Formula  Space group  Method  Result
B4V3Zr  No. 25  DFT (r2SCAN)  EFG V_zz (Zr) 0.65 ×10²¹ V/m²; Zr-site field-gradient asymmetry parameter 0.20; unsigned quadrupole coupling constant (QCC) of Zr 2.77 MHz; highest pure quadrupole resonance frequency of zirconium 0.823 MHz
Ba5InGe2  I4/mcm  DFT (r2SCAN)  plasma frequency 1.25 eV; Fermi velocity v_F (rms) 2.41 ×10⁵ m/s; interconnect figure of merit ρλ 86.4 ×10⁻¹⁶ Ω m²; minimum plasma energy ħω_p 0.93 eV; Drude plasma energy (maximum over directions) 1.38 eV; ρ_0λ along the best axis 74.3 ×10⁻¹⁶ Ω m²
BiF5Mn  No. 15  r2SCAN+U  rate of change of the band gap with pressure 33.4 meV/GPa; calculated V(dE_g/dV) -1.64 eV; calculated logarithmic volume derivative of the minimum direct bandgap -1.37 eV; logarithmic volume derivative of the magnetic moment 0.00; bulk modulus 49.0 GPa
As4CaPd6  No. 187  DFT (r2SCAN)  real part of the dielectric function at 633 nm -5.2; optical dielectric constant (imaginary part, 633 nm) 14
ordered LaSe0.25S0.75  No. 221  r2SCAN+rVV10  real part of the dielectric function at 633 nm -2.9; optical dielectric constant (imaginary part, 633 nm) 2.1
AgBr5Tc  No. 15  r2SCAN+rVV10 shifted to the HSE06 gap  index of refraction at 589 nm almost perpendicular to the ab-plane 2.98; 589 nm refractive index along an indicatrix axis inclined at 4° to b 3.25; real part of the refractive index at 589 nm with the electric field 7° off the a axis 3.21
CrP2W  No. 26  r2SCAN + SOC  magneto-crystalline anisotropy energy density K_MCA 1.24 MJ/m³; E_MCA 0.42 meV per magnetic atom
ZrRuIr2  P4/mmm  DFT (r2SCAN)  average interband ε₂ between 800 and 2500 nm 45